First-principles data

We ran DFT (PBEsol) on orthorhombic CuH$_2$OCl in #51 and found that its compression modulus is 39 GPa.

When orthorhombic CO$_2$ in #64 is calculated with DFT-LDA, the compression modulus is 16 GPa. As measured, CO2 (Pa-3) has a bulk modulus of 6.35 GPa (150 K, adiabatic).

We ran PET-MAD-S 1.6 (machine-learned potential) on rhombohedral PbSn$_4$Te$_5$ in #166 and found that its compression modulus is 38 GPa.

When tetragonal Ti$_2$TaMoRh$_2$ in #99 is calculated with DFT (r2SCAN), the compression modulus is 173 GPa.

We ran DFT (PBEsol) on NiSn8 in P-62m and found that its compression modulus is 54 GPa.

We ran DFT (PBEsol) on ZrAgGa in P63/mmc and found that its compression modulus is 122 GPa.

We ran PET-OMAD-S (machine-learned potential) on monoclinic Au$_2$GeSe$_3$ in #9 and found that its compression modulus is 30 GPa.

When BaAu2SiS3Se in P1 is calculated with MACE-MPA-0 (machine-learned potential), the compression modulus is 19 GPa.